compound & space group & case & method & remark & result \\
\hline
cubic gallium(III) phosphide & - & phosphorus-site oxygen complexed with hydrogen in an interstitial position (O$_{\mathrm{P}}$–H$_{\mathrm{i}}$), charge +2, Cs symmetry, local vibrational mode: the 2nd highest of 4, a bend or wag of H across its bond to O & DFT-r2SCAN & - & fractional contribution of the defect's hydrogen atom to the kinetic energy of the mode 0.96; fractional contribution of the defect's oxygen atom to the kinetic energy of the mode 0.04; angle of the mode eigenvector to a ⟨110⟩ axis at the defect's hydrogen atom 0 deg \\
hexagonal La2O3 & P-3m1 & Al on La's site, charge +1, C1 but nearly Cs symmetry, local vibrational mode: the 3rd highest of 4, mostly of atoms other than the defect's Al & DFT-r2SCAN & - & fraction of the mode's kinetic energy on one O atom 1.81 Å from the defect Al atom 0.47; fraction of the mode's kinetic energy on an O atom 1.80 Å from the defect's Al (largest fraction among 3 such atoms) 0.24; proportion of the vibrational mode's kinetic energy carried by an O neighbour 1.80 Å away from the Al of the defect (2nd greatest share of 3 such neighbours) 0.13; fractional contribution of the defect's aluminum atom to the kinetic energy of the mode 0.10; kinetic energy distribution (KED) fraction for the 3rd most contributing of 3 O atoms located 1.80 Å from the defect Al 0.04 \\
2H-tungsten diselenide & - & tungsten-site niobium complexed with selenium-site oxygen (NbW–OSe), 2H polytype, at the measured lattice, charge -1, Cs symmetry, local vibrational mode: the highest of 5 & DFT-r2SCAN & - & fractional contribution of the defect's oxygen atom to the kinetic energy of the mode 0.93; mode KE fraction on one Nb (2.11 Å from defect O) 0.02; greater of the fractional contributions to the mode kinetic energy from the 2 W neighbours 2.06 Å away from the O of the defect 0.02; lesser of the fractional contributions to the mode kinetic energy from the 2 W neighbours 2.06 Å away from the O of the defect 0.02; angle between the c axis and the displacement of the defect O atom 12 deg \\
BN (boron nitride) & F-43m & boron monovacancy complexed with hydrogen in an interstitial position (V$_{\mathrm{B}}$–H$_{\mathrm{i}}$), charge -1, C1 but nearly C3v symmetry, local vibrational mode: the 2nd highest of 2, a bend or wag of H across its bond to N & DFT-r2SCAN & may lie within the host's longitudinal optical band & fractional contribution of the defect's hydrogen atom to the kinetic energy of the mode 0.77; fraction of the mode's kinetic energy on one N atom 1.04 Å from the defect H atom 0.08; angle of the mode eigenvector to a ⟨111⟩ axis at the defect's hydrogen atom 20 deg \\
wurtzite gallium(III) nitride & P6$_{3}$mc & gallium-site lithium complexed with gallium-site manganese (LiGa–MnGa), charge 0, Cs symmetry, local vibrational mode: the 7th highest of 7, in a phonon gap & DFT-r2SCAN & - & fractional contribution of the defect's lithium atom to the kinetic energy of the mode 0.73; fraction of the mode's kinetic energy on one N atom 2.21 Å from the defect Li atom 0.02; angle between the c axis and the displacement of the defect Li atom 63 deg \\
cubic yttria & Ia-3 & oxygen-site nitrogen complexed with yttrium-site silicon (NO–SiY), charge +2, C1 symmetry, local vibrational mode: the highest of 5, shared by the defect's Si and N & DFT-r2SCAN & - & fractional contribution of the defect's nitrogen atom to the kinetic energy of the mode 0.60; fractional contribution of the defect's silicon atom to the kinetic energy of the mode 0.33; fraction of the mode's kinetic energy on one O atom 1.67 Å from the defect Si atom 0.04; angle of the mode eigenvector to a ⟨110⟩ axis at the defect's nitrogen atom 17 deg \\
2H-MoS2 & P63/mmc & N on S's site next to Se on S's site, 2H polytype, at the measured lattice, charge 0, C1 symmetry, local vibrational mode: the 3rd highest of 4 & DFT-r2SCAN & - & fractional contribution of the defect's nitrogen atom to the kinetic energy of the mode 0.93; mode KE fraction on one Mo (2.00 Å from defect N) 0.02; mode KE fraction on one Mo (2.01 Å from defect N) 0.02; angle between the c axis and the displacement of the defect N atom 89 deg \\
ZB indium(III) phosphide & - & phosphorus-on-indium antisite defect complexed with a phosphorus-on-indium antisite defect (PIn–PIn), charge +2, Cs symmetry, local vibrational mode: the 12th highest of 12 found about its light atoms, in a phonon gap & DFT-r2SCAN & the defect has a further local mode, which wasn't calculated; further local modes may be missing; may depend on the cell's size and k-points & share of the mode's kinetic energy on the defect's P with the longer distance to its nearest P 0.25; mode KE fraction on P at 2.29 Å from the defect P (maximum over 2 such atoms) 0.14; fractional contribution to the mode kinetic energy from the lesser contributor of 2 phosphorus atoms 2.29 Å from the defect's phosphorus 0.13; fraction of the mode's kinetic energy on a nearby In atom 0.08; angle of the motion from a ⟨110⟩ direction for the defect's P with the longer distance to its nearest P 1 deg \\
HfO$_{2}$ (hafnia) & Pca2$_{1}$ & hafnium-site tantalum complexed with hydrogen in an interstitial position (Ta$_{\mathrm{Hf}}$–H$_{\mathrm{i}}$), charge -1, C1 symmetry, local vibrational mode: the highest of 3, mainly a stretch of Ta-H & DFT-r2SCAN & - & fractional contribution of the defect's hydrogen atom to the kinetic energy of the mode 0.99 \\
4H-SiC & P63mc & Mg on Si's site next to vanadium (V, which isn't a vacancy) on Si's site, 4H polytype, charge -2, C1 symmetry, local vibrational mode: the 2nd highest of 4, mostly of atoms other than the defect's Mg, in a phonon gap & DFT-r2SCAN & - & greater of the fractional contributions to the mode kinetic energy from the 2 C neighbours 2.08 Å away from the Mg of the defect 0.45; fractional contribution of the defect's magnesium atom to the kinetic energy of the mode 0.06; mode KE fraction on one C (2.09 Å from defect Mg) 0.05; lesser of the fractional contributions to the mode kinetic energy from the 2 C neighbours 2.08 Å away from the Mg of the defect 0.05 \\
corundum (aluminum oxide) & - & aluminum-site carbon complexed with oxygen-site carbon (CAl–CO), charge 0, C1 symmetry, local vibrational mode: the highest of 3, shared by the defect's C and C & DFT-r2SCAN & - & E$_{kin}$(atom)/E$_{kin}$(mode) for the other of the two C atoms in the defect 0.62; mode kinetic energy fraction on one of the two defect C atoms 0.35; inclination to the c axis of the motion of the other atom of the defect's carbon pair 89 deg \\
zinc-blende gallium antimonide & - & antimony-site silicon complexed with hydrogen in an interstitial position (Si$_{\mathrm{Sb}}$–H$_{\mathrm{i}}$), charge 0, C3v symmetry, local vibrational mode: the 4th highest of 4 & DFT-r2SCAN & - & fractional contribution of the defect's silicon atom to the kinetic energy of the mode 0.80; mode KE fraction on one Ga (1.77 Å from defect H) 0.07; largest single-atom fractional contribution to the mode kinetic energy among the 3 Ga neighbors 2.42 Å away from the Si of the defect 0.04; fraction of the mode's kinetic energy on a Ga atom 2.42 Å from the defect's Si atom (2nd largest fraction among 3 such atoms) 0.03; mode KE fraction on one Ga at 2.42 Å from defect Si (3rd highest of 3 values) 0.03; angle of the mode eigenvector to a ⟨111⟩ axis at the defect's silicon atom 0 deg \\
monoclinic zirconium dioxide & P2$_{1}$/c & oxygen-site carbon complexed with zirconium-site silicon (CO–SiZr), charge +3, at a 3-fold site of O, C1 symmetry, local vibrational mode: the highest of 3, mainly a stretch of O-C & DFT-r2SCAN & - & fractional contribution of the defect's carbon atom to the kinetic energy of the mode 0.64; fraction of the mode's kinetic energy on one O atom 1.33 Å from the defect C atom 0.32; fractional contribution of the defect's silicon atom to the kinetic energy of the mode 0.02 \\
zinc-blende gallium(III) arsenide & F-43m & gallium-site magnesium complexed with gallium-site silicon (MgGa–SiGa), charge 0, Cs symmetry, local vibrational mode: the highest of 6 & DFT-r2SCAN & - & fractional contribution of the defect's silicon atom to the kinetic energy of the mode 0.82; fraction of the mode's kinetic energy on one As atom 2.35 Å from the defect Si atom 0.11; fraction of the mode's kinetic energy on one As atom 2.38 Å from the defect Si atom 0.04; angle of the mode eigenvector to a ⟨111⟩ axis at the defect's silicon atom 17 deg \\
zircon-type ZrSiO$_{4}$ & - & oxygen monovacancy complexed with hydrogen in an interstitial position (V$_{\mathrm{O}}$–H$_{\mathrm{i}}$), charge -3, C1 symmetry, local vibrational mode: the 2nd highest of 3 & DFT-r2SCAN & - & fractional contribution of the defect's hydrogen atom to the kinetic energy of the mode 0.97; angle between the c axis and the displacement of the defect H atom 67 deg \\
HfZrO$_{4}$ (HZO) & Pc & hafnium-site tungsten complexed with hydrogen in an interstitial position (W$_{\mathrm{Hf}}$–H$_{\mathrm{i}}$), polar orthorhombic phase, Hf and Zr in alternate (001) planes, charge -1, C1 symmetry, local vibrational mode: the highest of 3, mainly a stretch of W-H & DFT-r2SCAN & - & fractional contribution of the defect's hydrogen atom to the kinetic energy of the mode 0.99 \\
2H-tungsten disulphide & - & tungsten-site molybdenum complexed with hydrogen in an interstitial position (Mo$_{\mathrm{W}}$–H$_{\mathrm{i}}$), 2H polytype, at the measured lattice, charge -1, Cs symmetry, local vibrational mode: the 3rd highest of 4, a bend or wag of H across its bond to S & DFT-r2SCAN & - & fractional contribution of the defect's hydrogen atom to the kinetic energy of the mode 0.97; fraction of the mode's kinetic energy on one S atom 1.45 Å from the defect H atom 0.02; angle between the c axis and the displacement of the defect H atom 88 deg \\
α-quartz germania & P3$_{1}$21 & germanium-site phosphorus (PGe), charge +1, C2 symmetry, local vibrational mode: the 4th highest of 9, mostly of atoms other than the defect's P & DFT-r2SCAN & - & fraction of the mode's kinetic energy on an O atom 1.54 Å from the defect's P (largest fraction among 4 such atoms) 0.31; proportion of the vibrational mode's kinetic energy carried by an O neighbour 1.54 Å away from the P of the defect (2nd greatest share of 4 such neighbours) 0.26; kinetic energy distribution (KED) fraction for the 3rd most contributing of 4 O atoms located 1.54 Å from the defect P 0.20; 4th largest fractional contribution to the kinetic energy of the mode among the 4 oxygen atoms 1.54 Å from the defect's phosphorus atom 0.20 \\
bixbyite In2O3 & Ia-3 & Al on In's site next to W on In's site, charge +3, C1 symmetry, local vibrational mode: the only one found about its light atoms, mainly a stretch of O-Al & DFT-r2SCAN & - & fraction of the mode's kinetic energy on one O atom 1.82 Å from the defect Al atom 0.47; fractional contribution of the defect's aluminum atom to the kinetic energy of the mode 0.11; fraction of the mode's kinetic energy on a nearby O atom 0.08 \\
zinc-blende ZnS & F-43m & sulfur-site phosphorus (PS), charge -1, Td symmetry, local vibrational mode: the 2nd highest of 2, mostly of atoms other than the defect's P, in a phonon gap & DFT-r2SCAN & - & largest single-atom fractional contribution to the mode kinetic energy among the 4 Zn neighbors 2.26 Å away from the P of the defect 0.13; fraction of the mode's kinetic energy on a Zn atom 2.26 Å from the defect's P atom (2nd largest fraction among 4 such atoms) 0.13; mode KE fraction on one Zn at 2.26 Å from defect P (3rd highest of 4 values) 0.13; fraction of the mode's kinetic energy on a Zn atom 2.26 Å from the defect's P atom (4th largest fraction among 4 such atoms) 0.13 \\
cubic zinc telluride & - & tellurium-site phosphorus complexed with a tellurium monovacancy (PTe–VTe), charge +1, Cs symmetry, local vibrational mode: the highest of 4, mainly a stretch of Zn-P & DFT-r2SCAN & - & fractional contribution of the defect's phosphorus atom to the kinetic energy of the mode 0.79; mode KE fraction on one Zn (2.27 Å from defect P) 0.16; greater of the fractional contributions to the mode kinetic energy from the 2 Zn neighbours 2.32 Å away from the P of the defect 0.02; lesser of the fractional contributions to the mode kinetic energy from the 2 Zn neighbours 2.32 Å away from the P of the defect 0.02; angle of the mode eigenvector to a ⟨100⟩ axis at the defect's phosphorus atom 21 deg \\
c-silicon & - & substitutional boron impurity complexed with chromium in an interstitial position (B$_{\mathrm{Si}}$–Cr$_{\mathrm{i}}$), charge +1, Cs but nearly C3v symmetry, local vibrational mode: the 2nd highest of 2 & DFT-r2SCAN & - & fractional contribution of the defect's boron atom to the kinetic energy of the mode 0.59; greater of the fractional contributions to the mode kinetic energy from the 2 Si neighbours 2.15 Å away from the B of the defect 0.12; lesser of the fractional contributions to the mode kinetic energy from the 2 Si neighbours 2.15 Å away from the B of the defect 0.10; mode KE fraction on one Si (2.18 Å from defect B) 0.03; angle of the mode eigenvector to a ⟨110⟩ axis at the defect's boron atom 2 deg \\
wurtzite zinc(II) oxide & P6$_{3}$mc & zinc-site copper complexed with zinc-site silicon (CuZn–SiZn), charge +1, C1 symmetry, local vibrational mode: the 5th highest of 6, mostly of atoms other than the defect's Si, in a phonon gap & DFT-r2SCAN & - & mode kinetic energy fraction on O at 1.67 Å from the defect Si atom (higher value of 2 such neighbors) 0.26; fraction of the mode's kinetic energy on an O atom 1.67 Å from the defect's Si (smaller fraction of 2 such atoms) 0.24; fraction of the mode's kinetic energy on one O atom 1.63 Å from the defect Si atom 0.19; fraction of the mode's kinetic energy on a nearby O atom 0.07; fraction of the mode's kinetic energy on a nearby Zn atom 0.02; fractional contribution of the defect's silicon atom to the kinetic energy of the mode 0.02 \\
sphalerite-type cadmium telluride & - & tellurium-site chlorine complexed with tellurium-site phosphorus (ClTe–PTe), charge 0, Cs symmetry, local vibrational mode: the highest of 4, mainly a stretch of Cd-P & DFT-r2SCAN & - & fractional contribution of the defect's phosphorus atom to the kinetic energy of the mode 0.87; mode KE fraction on one Cd (2.47 Å from defect P) 0.09; angle of the mode eigenvector to a ⟨100⟩ axis at the defect's phosphorus atom 19 deg \\
wurtzite AlN & P63mc & Ga on Al's site next to interstitial H, charge -1, Cs symmetry, local vibrational mode: the 2nd highest of 3 & DFT-r2SCAN & - & fractional contribution of the defect's hydrogen atom to the kinetic energy of the mode 0.97; angle between the c axis and the displacement of the defect H atom 90 deg \\
α-germanium & - & substitutional aluminum impurity complexed with a substitutional antimony impurity (AlGe–SbGe), at the measured lattice, charge 0, C3v symmetry, local vibrational mode: the highest of 2, 2-fold degenerate & DFT-r2SCAN & - & fractional contribution of the defect's aluminum atom to the kinetic energy of the mode 0.77; largest single-atom fractional contribution to the mode kinetic energy among the 3 Ge neighbors 2.42 Å away from the Al of the defect 0.07; fraction of the mode's kinetic energy on a Ge atom 2.42 Å from the defect's Al atom (2nd largest fraction among 3 such atoms) 0.07; mode KE fraction on one Ge at 2.42 Å from defect Al (3rd highest of 3 values) 0.07 \\
MgO (magnesia) & Fm-3m & oxygen-site nitrogen complexed with hydrogen in an interstitial position (N$_{\mathrm{O}}$–H$_{\mathrm{i}}$), charge +1, Cs but nearly C3v symmetry, local vibrational mode: the highest of 3, mainly a stretch of N-H & DFT-r2SCAN & - & fractional contribution of the defect's hydrogen atom to the kinetic energy of the mode 0.93; fractional contribution of the defect's nitrogen atom to the kinetic energy of the mode 0.07; angle of the mode eigenvector to a ⟨111⟩ axis at the defect's hydrogen atom 1 deg \\